First-principles data

Formula  Space group  Case  Method  Result
Ca2Au2Pb  P4/mbm  +1% [110] uniaxial strain  DFT (PBEsol)  N(E) within ~0.2 eV of EF 0.409 states/eV per atom
MoNbS4  P-6m2  under biaxial strain of +2.4% in the (0001) plane  r²SCAN+D3(BJ)-ATM  atomic volume 20 Å³/atom